At the GGA-PBEsol level, a neutral As-on-Cr antisite defect (As_Cr) in As1 Cr1 Te1 (space group P2_13) (24-atom cell, μi = μi(pure element)) shows an energy of formation of 0.7 eV.
At the GGA-PBEsol level, the (100) surface of Ag3Al (space group C2/m) (4.0 Å film) (remark: doubtful) shows a work function of 4.4 eV.
At the HSE level, a thin (110)-oriented layer of Ru1 Ta4 W1 (ca. 9 Å thick) shows a density of states N(E) averaged over approximately EF ± 0.2 eV of 0.528 states/eV per atom.
According to PBEsol+DMFT, Hf2Ru6C (space group Fm-3m) has a highest long-lived on-site d-electron moment in the paramagnetic (PM) phase of 0.099 μB, a max. d-shell μ_inst of 1.522 μB and a quasiparticle mass enhancement of 1.149.
According to optB88-vdW, Br6 Tl2 Zr1 (space group C2/m) has a conduction-band effective mass of 1.48 m_e.
According to LDA, Br6 Mg1 Sc2 (space group C2/m) has a density of states N(E) averaged over approximately EF ± 0.4 eV of 0.502 states/eV per atom.
At the optB88-vdW level, a Cd substitutional on Ga (Cd_Ga) in Ga1 O1 Y3 (space group Cmcm) (1/6 substitution) (remark: doubtful: it includes the strain energy of another functional's geometry) shows a substitution energy E_sub of 0.8 eV.
At the rMGGAC level, a Cl substitutional on Se (Cl_Se) (3-fold site) in As2 S1 Se2 (space group C2/m) (1/12 substitution) shows a net spin magnetization integrated over the cell of 0.996 μB and a maximum local spin moment of 0.174 μB.
According to LDA, the (10-11) surface of KCaBr3 (space group R-3) (12.5 Å film) (remark: doubtful: it includes the strain energy of another functional's geometry) has a surface energy per unit area of 0.3 J m⁻².
According to GGA-PBEsol, a neutral Ge-on-Ni antisite defect (Ge_Ni) (next to 2 Ge, 4 Ni and 4 Si) in Ge1 Ni3 Si2 (space group P2_1/m) (24-atom cell, μi = μi(pure element)) has an energy of formation of 3.4 eV.
According to PET-OMat-S (machine-learned potential), N4 Ta1 W3 (space group P-6m2) has an elastic stiffness coefficient c44 of 97.71 GPa, a νH of 0.324, a speed of sound (longitudinal, polycrystalline) of 5.862 km/s, a polycrystalline transverse sound velocity of 2.989 km/s and a θD from elastic constants of 454.9 K.
According to LDA, the (001) face of Bi2 O2 S1 (space group Pnnm) (slab thickness = 9.5 Å) has a calculated smallest valence-to-conduction band gap at the same k-point of 0.437 eV.
At the r²SCAN level, Co5 Mn4 Pd1 (space group P4/mmm) shows a density of states N(E) averaged over approximately EF ± 0.4 eV of 0.833 states/eV per atom, a near-EF spin polarization of 12.47 % and a maximum local spin moment of 3.316 μB.
At the mBEEF level, Co1 Ru1 Sc1 Zr1 (space group P4mm) (remark: doubtful) shows a maximum local spin moment of 1.193 μB.
At the MGGAC level, Os2 P12 Ru1 (space group P-1) (remark: doubtful) shows a harmonic average of the effective mass of holes over crystal directions of 0.692 m_e.
At the r2SCAN+SOC level, the (100) surface of HfTa2Ge2 (space group P4/mbm) (6.9 Å film) shows a density of states N(E) averaged over approximately EF ± 0.2 eV of 0.760 states/eV per atom.
According to r²SCAN, Br3 Cs2 F2 I1 Ru1 (space group Fmm2) has a total magnetic moment per atom of 0.2 Bohr magnetons per atom.
At the EV93 level, a neutral Co-on-Pt antisite defect (Co_Pt) (site 3 of 5) in Co1 Pt14 V1 (space group P4/mmm) (32 atoms per supercell) (remark: doubtful) shows a net spin magnetization integrated over the cell of 11.46 μB.
According to r2SCAN-L, a Nb substitutional on Hf (Nb_Hf) in F6 Hf1 Mn1 (space group Fm-3m) (1/4 substitution) (remark: doubtful: the run may have ended in a false, metastable or unconverged electronic or spin state) has a calculated largest gap near EF of 1.613 eV and a calculated highest occupied to lowest unoccupied eigenvalue gap of 0.000 eV.
At the LDA level, the (10-11) face of Pt4 Rh1 (space group R-3m) (slab thickness = 4.8 Å) shows a work function of 5.9 eV.
According to GGA-PBEsol, a neutral vacant Cu site (Va_Cu) (13-fold site) in As2 Ba1 Cu4 (space group R-3m) (28 atoms per supercell) has a density of states N(E) averaged over approximately EF ± 0.4 eV of 0.303 states/eV per atom.
According to GGA-PBEsol, BaSe2Mo2O11 (space group Cmc21) has a calculated largest gap near EF of 2.421 eV and a calculated highest occupied to lowest unoccupied eigenvalue gap of 2.421 eV.
At the r²SCAN level, the (001) surface of PtGeTe (space group P213) (6.3 Å film) shows a work function of 4.4 eV.
According to PET-MAD-S 1.6+D3(BJ) (machine-learned potential), Ag2 As1 Ba2 Sb1 (space group P-6m2) has a volume per atom of 29 Å³ per atom.
At the HSE level, the (001) face of Ga2 Os1 (space group Fddd) (slab thickness = 8.7 Å) (remark: doubtful: the k-mesh, or the interpolation on it, may be too coarse) shows a work function of 4.5 eV.
According to LDA, the (11-20) surface of Zr4AsN2S (space group P-6m2) (6.8 Å film) has a work function of 3.7 eV.
At the r²SCAN level, the (100) face of Ge1 Sc5 Te5 (space group C2/m) (slab thickness = 12.1 Å) shows a surface energy per unit area of 1.0 J m⁻².
According to r²SCAN, a Sr substitutional on Ca (Sr_Ca) in Bi2 Ca1 Pd4 (space group P4_2/mnm) (1/4 substitution) has a density of states N(E) averaged over approximately EF ± 0.4 eV of 0.505 states/eV per atom.
According to OFR2, Zn substituting for Al (site 2 of 7) in InAl7As8 (space group R3m) (1 in 21) (remark: doubtful: it includes the strain energy of another functional's geometry) has a substitution energy E_sub of 1.1 eV.
At the r²SCAN level, BaSrAg8Zn2 (space group P-6m2) shows a volume per atom of 22 Å³ per atom.
At the GGA-PBEsol level, a neutral Cu interstitial in TiCu3S4 (space group P-43m) (32-atom cell) shows a largest displacement magnitude among host-lattice atoms of 0.086 Å.
According to MS0, the (110) surface of BaCaAu2 (space group Fm-3m) (8.0 Å film) has a work function of 2.5 eV.